First-principles data

La-Y-Ni compound LaYNi2 [Pm, no. 6] by PBEsol+DMFT -> largest lasting moment of a d shell in the paramagnet 0.037 μB, largest instantaneous moment of a d shell 1.002 μB, mass enhancement of the quasiparticles 1.125
Sr-Ni-Li-Ga compound SrNiLiGa [R3m, no. 160] by PBEsol+DMFT -> largest lasting moment of a d shell in the paramagnet 0.063 μB, largest instantaneous moment of a d shell 0.944 μB, mass enhancement of the quasiparticles 1.142
W-Ti-Al compound WTi2Al [P42/mmc, no. 131], lattice fixed to that of WMo2Al by PBEsol+DMFT -> largest lasting moment of a d shell in the paramagnet 0.248 μB, largest instantaneous moment of a d shell 1.646 μB, mass enhancement of the quasiparticles 1.205
Sc-Co-Ni-Pt compound Sc6Co2NiPt3 [I4mm, no. 107] by PBEsol+DMFT -> largest lasting moment of a d shell in the paramagnet 0.389 μB, largest instantaneous moment of a d shell 1.456 μB, mass enhancement of the quasiparticles 1.348
Hf2Ti2GeSi [P4mm] by PBEsol+DMFT -> largest lasting moment of a d shell in the paramagnet 0.277 μB, largest instantaneous moment of a d shell 1.654 μB, mass enhancement of the quasiparticles 1.222
HfNi4Ga [Cmmm] by PBEsol+DMFT -> largest lasting moment of a d shell in the paramagnet 0.065 μB, largest instantaneous moment of a d shell 1.019 μB, mass enhancement of the quasiparticles 1.306
SrNbNO2 [I4cm] by PBEsol+DMFT -> largest lasting moment of a d shell in the paramagnet 0.022 μB, largest instantaneous moment of a d shell 1.454 μB
inverse Heusler Mn2CoSi [F-43m] by PBEsol+DMFT -> largest lasting moment of a d shell in the paramagnet 2.766 μB, largest instantaneous moment of a d shell 3.096 μB
niobium monoxide [Pm-3m, no. 221], [111] axis strained uniaxially by +1% by PBEsol+DMFT -> largest lasting moment of a d shell in the paramagnet 0.099 μB, largest instantaneous moment of a d shell 1.581 μB, mass enhancement of the quasiparticles 1.127
V-Nb-Pt compound V3Nb3Pt2 [Pmm2, no. 25] by PBEsol+DMFT -> largest lasting moment of a d shell in the paramagnet 0.607 μB, largest instantaneous moment of a d shell 2.004 μB, mass enhancement of the quasiparticles 1.393
3R-niobium disulfide, shear strain of +2.25% between the [11-20] and [1-100] directions by PBEsol+DMFT -> largest lasting moment of a d shell in the paramagnet 0.251 μB, largest instantaneous moment of a d shell 1.691 μB, mass enhancement of the quasiparticles 1.180
thallium indium ruthenium hydride TlInRuH6 [P312, no. 149] by PBEsol+DMFT -> largest lasting moment of a d shell in the paramagnet 0.027 μB, largest instantaneous moment of a d shell 1.328 μB